optB88-vdW//r2SCAN+rVV10 run on bare (110) face of tungsten, reaction Hf(NMe2)4 → C8H23HfN4* + H* (by C-H scission; Hf(NMe2)4 = tetrakis(dimethylamido)hafnium) at a full inhibitor layer of CF3C2H4SH (bound by CF3C2H4SH → C3H4SF3* + ½ H2; 6.1 per nm²), 1.48 nm² cell (remark: not checked against measurements; from a constrained structure, not a true saddle) finished: saddle-point energy relative to the isolated reactants = 7.47 eV, activation energy from the adsorbed state = 8.30 eV, ΔETS, inhibited minus uninhibited surface, each at its best site = 10.40 eV
HSE06-D3(BJ)//r2SCAN+rVV10 run on a-HfO2 (6.7 OH/nm²), reaction MoOCl4 → MoOCl4* (in which the surface's O-H bond parts), 1.19 nm² cell (remark: r2SCAN+rVV10 missed its lab check on barriers; a structure isn't fully relaxed; its electronic state is in doubt; one patch of a glass that a learned potential made; other bonds change too) finished: saddle-point energy relative to the isolated reactants = -0.27 eV
r2SCAN+rVV10 run on clean TiN(100), reaction C6H13S* + H2 → HexSH + H* at a full inhibitor layer of hexanethiol (bound by HexSH → C6H13S* + ½ H2; 5.6 per nm²), 1.78 nm² cell (remark: this method missed its lab check on layers' densities and losses; a higher saddle may lie on the way) finished: saddle-point energy relative to the isolated reactants = 1.14 eV, largest barrier from a minimum on the path itself = 0.74 eV